* CrFeNi6 [P4/mmm], substitutional Au on the Ni site (next to 2 Cr, 2 Fe and 8 Ni), 1 in every 24 substituted: PET-OMat-S (machine-learned potential) energy of substitution 0.7 eV
* MgScInS4 [Imma], substitutional Cl on the S site (next to 1 In, 1 Mg and 2 Sc), 1 in every 16 substituted: r²SCAN energy of substitution 0.0 eV
* ordered Hf0.875Zr0.125N [P-1], substitutional S on the N site (site 3 of 4), 1 in every 16 substituted: GGA-PBEsol energy of substitution 2.7 eV
* A15 Ta3Au [Pm-3n], substitutional In on the Au site, 1 in every 8 substituted: r2SCAN+rVV10 energy of substitution 0.4 eV